DFT results

compound, space group, case, theory, remark, result
BaInSn4, Immm, -, WC, -, average DOS within approximately ±0.2 eV of the Fermi level 0.388 states/eV per atom
Hf2NbMo3, R-3m, -1% biaxial strain in the (0001) plane, r²SCAN+SOC, -, average DOS within approximately ±0.2 eV of the Fermi level 0.561 states/eV per atom
VBSe, R-3m, -, HSEsol, -, average DOS within approximately ±0.2 eV of the Fermi level 0.204 states/eV per atom
NbIr2, P6/mmm, -, hybrid DFT (HSE06), -, average DOS within approximately ±0.2 eV of the Fermi level 0.841 states/eV per atom; average electron speed at the Fermi level 5.552 10⁵ m/s; polycrystalline shear modulus in the Voigt-Reuss-Hill approximation 84.00 GPa; polycrystalline Young's modulus (Hill) 230.8 GPa; C11 506.5 GPa; C12 371.1 GPa
In2Cu2BiSb, P-4m2, at p = 4 GPa, MS-B86bl, "doubtful: the k-mesh, or the interpolation on it, may be too coarse", average DOS within approximately ±0.2 eV of the Fermi level 0.481 states/eV per atom
V4WIr5, P4/mmm, -, optB88-vdW, -, average DOS within approximately ±0.2 eV of the Fermi level 0.996 states/eV per atom
NiRuF6, P312, "-3% uniaxial strain along [1-100], other dimensions held", DFT (PBEsol), -, average DOS within approximately ±0.2 eV of the Fermi level 0.591 states/eV per atom; spin polarization P close to the Fermi level -99.52 %; max. atomic spin moment ms 1.692 μ_B; strain energy 4.729 meV/atom; tension-positive uniaxial stress -3.815 GPa
Cr4Fe, I4/m, -, DFT (PBEsol), -, average DOS within approximately ±0.2 eV of the Fermi level 1.153 states/eV per atom; spin polarization P close to the Fermi level 26.64 %; max. atomic spin moment ms 1.377 μ_B